Simulation summary

Within r²SCAN+rVV10, a short-circuited metal-insulator-metal stack (metal: Rh(110), insulator: wurtzite AlN(0001)) (8 cation planes thick, fcc Rh strained to fit the film, abrupt single-domain model) (remark: not checked against measurements) is found to have an out-of-plane electric field E$_{film}$ (negative if opposed to the polarization P) of -6.1 MV/cm.
Within PBEsol on r²SCAN+rVV10 geometries, an orthorhombic (Pca2_1) HfO$_{2}$(001) ferroelectric capacitor with Nb(110) electrodes at zero bias (8 cation planes thick, bcc Nb strained to fit the film, abrupt single-domain model, polarization counted from cubic fluorite) (remark: not checked against measurements) is found to have an out-of-plane electric field E$_{film}$ (negative if opposed to the polarization P) of 1.2 MV/cm.
Within PBEsol on r²SCAN+rVV10 geometries, an orthorhombic (Pca2_1) Hf$_{0.5}$Zr$_{0.5}$O$_{2}$(111) ferroelectric capacitor with Ru(0001) electrodes at zero bias (6 cation planes thick, ordered alloy, hcp Ru strained to fit the film, abrupt single-domain model, polarization counted from cubic fluorite, with Nb in place of all the outermost cations and 1/2 O added for each outermost cation at its top interface, polarized toward the top interface) (remark: not checked against measurements; the film became distorted at an interface) is found to have an out-of-plane electric field E$_{film}$ (negative if opposed to the polarization P) of -0.8 MV/cm.
a Pca2_1 ZrO$_{2}$(001) ferroelectric capacitor with WSi$_{2}$(110) top and bottom electrodes in short circuit (8 cation planes thick, tetragonal WSi2 strained to fit the film, abrupt single-domain model, polarization counted from cubic fluorite) was studied in PBEsol on r²SCAN+rVV10 geometries (remark: not checked against measurements; the electrode is strained by up to 7.2%), where its out-of-plane electric field E$_{film}$ (negative if opposed to the polarization P) equals 3.5 MV/cm.
a shorted capacitor of tetragonal (P4mm) PbTiO3 (001) between Pt(001) electrodes (17 cation planes thick, ending in PbO, fcc Pt strained to fit the film, abrupt single-domain model, with La in place of all the outermost cations at its top interface, polarized toward the top interface) was studied in TASK on r²SCAN+rVV10 geometries (remark: not checked against measurements; carriers spilled into the film in r2SCAN+rVV10, so barriers and fields reflect a pinned band edge, not the interface), where its out-of-plane electric field E$_{film}$ (negative if opposed to the polarization P) equals -5.5 MV/cm.
a short-circuited CoAl/BaTiO$_{3}$/CoAl (001) heterostructure with Co-terminated CoAl and with BaTiO$_{3}$ in the tetragonal P4mm phase (17 cation planes thick, ending in TiO2, CsCl-type CoAl strained to fit the film, abrupt single-domain model) was studied in PBEsol on r²SCAN+rVV10 geometries (remark: not checked against measurements; carriers spilled into the film in r2SCAN+rVV10, so barriers and fields reflect a pinned band edge, not the interface), where its out-of-plane electric field E$_{film}$ (negative if opposed to the polarization P) equals -1.8 MV/cm.
Within LDA on r²SCAN+rVV10 geometries, a zero-bias junction of w-Al$_{0.75}$Y$_{0.25}$N(0001) with Ta-terminated TaN(111) on both sides (8 cation planes thick, ordered alloy with zigzag chains of the rarer cation, rock-salt TaN strained to fit the film, abrupt single-domain model) (remark: not checked against measurements; the electrode is strained by up to 7.8%; an electrode reconstructed) is found to have an out-of-plane electric field E$_{film}$ (negative if opposed to the polarization P) of 2.1 MV/cm.
Within LDA on r²SCAN+rVV10 geometries, the TiN/o-Hf$_{0.5}$Zr$_{0.5}$O$_{2}$/TiN stack in short circuit ((001)-oriented Pca2_1 film, Ti-terminated (111) electrodes) (8 cation planes thick, ordered alloy, rock-salt TiN strained to fit the film, abrupt single-domain model, polarization counted from cubic fluorite, with 1/2 O removed for each outermost cation at its top interface, polarized away from the top interface) (remark: not checked against measurements; the film became distorted at an interface) is found to have an out-of-plane electric field E$_{film}$ (negative if opposed to the polarization P) of -2.4 MV/cm.
Within RPBE on r²SCAN+rVV10 geometries, a zero-bias junction of w-AlN(0001) with Al-terminated NiAl(001) on both sides (8 cation planes thick, CsCl-type NiAl strained to fit the film, abrupt single-domain model) (remark: not checked against measurements; the electrode is strained by up to 6.0%) is found to have an out-of-plane electric field E$_{film}$ (negative if opposed to the polarization P) of 5.0 MV/cm.
Within TASK on r²SCAN+rVV10 geometries, a shorted capacitor of wurtzite Al0.67Sc0.33N (0001) between N-ended HfN(111) electrodes (8 cation planes thick, ordered alloy with zigzag chains of the rarer cation, rock-salt HfN strained to fit the film, abrupt single-domain model) (remark: not checked against measurements; an electrode reconstructed) is found to have an out-of-plane electric field E$_{film}$ (negative if opposed to the polarization P) of -5.4 MV/cm.
a shorted capacitor of tetragonal (P4mm) BaTiO3 (001) between Ag(001) electrodes (17 cation planes thick, ending in TiO2, fcc Ag strained to fit the film, abrupt single-domain model) was studied in r²SCAN+rVV10 (remark: not checked against measurements; sensitive to the k-mesh; sensitive to spin; carriers spilled into the film in r2SCAN+rVV10, so barriers and fields reflect a pinned band edge, not the interface), where its out-of-plane electric field E$_{film}$ (negative if opposed to the polarization P) equals -0.2 MV/cm.
Within LDA on r²SCAN+rVV10 geometries, a shorted capacitor of tetragonal (P4mm) KNbO3 (001) between Al(001) electrodes (16 cation planes thick, ending in NbO2 below and KO above, fcc Al strained to fit the film, abrupt single-domain model, polarized toward the top interface) (remark: not checked against measurements; an electrode reconstructed; sensitive to the k-mesh; carriers spilled into the film in r2SCAN+rVV10, so barriers and fields reflect a pinned band edge, not the interface) is found to have an out-of-plane electric field E$_{film}$ (negative if opposed to the polarization P) of 0.3 MV/cm.
a short-circuited metal-insulator-metal stack (metal: Pt(110), insulator: wurtzite AlN(0001)) (8 cation planes thick, fcc Pt strained to fit the film, abrupt single-domain model) was studied in LDA on r²SCAN+rVV10 geometries (remark: not checked against measurements; an electrode reconstructed), where its out-of-plane electric field E$_{film}$ (negative if opposed to the polarization P) equals -0.9 MV/cm.
Within TASK on r²SCAN+rVV10 geometries, a short-circuited RuAl/KNbO$_{3}$/RuAl (001) heterostructure with Ru-terminated RuAl and with KNbO$_{3}$ in the tetragonal P4mm phase (17 cation planes thick, ending in KO, CsCl-type RuAl strained to fit the film, abrupt single-domain model) (remark: not checked against measurements; the electrode is strained by up to 5.8%; sensitive to the k-mesh; carriers spilled into the film in r2SCAN+rVV10, so barriers and fields reflect a pinned band edge, not the interface) is found to have an out-of-plane electric field E$_{film}$ (negative if opposed to the polarization P) of -1.6 MV/cm.
Within LDA on r²SCAN+rVV10 geometries, a short-circuited SrRuO$_{3}$/BaTiO$_{3}$/SrRuO$_{3}$ (001) capacitor with a tetragonal P4mm film and RuO$_{2}$-terminated electrodes (13 cation planes thick, ending in BaO, cubic perovskite SrRuO3 strained to fit the film, abrupt single-domain model) (remark: not checked against measurements; sensitive to spin; a band edge may be pinned at the Fermi level) is found to have an out-of-plane electric field E$_{film}$ (negative if opposed to the polarization P) of -2.1 MV/cm.
Within PBEsol on r²SCAN+rVV10 geometries, the WN/o-HfO$_{2}$/WN stack in short circuit ((001)-oriented Pca2_1 film, N-terminated (0001) electrodes) (8 cation planes thick, NiAs-type WN strained to fit the film, abrupt single-domain model, polarization counted from cubic fluorite) (remark: not checked against measurements; the electrode is strained by up to 6.7%; an electrode reconstructed) is found to have an out-of-plane electric field E$_{film}$ (negative if opposed to the polarization P) of 14.0 MV/cm.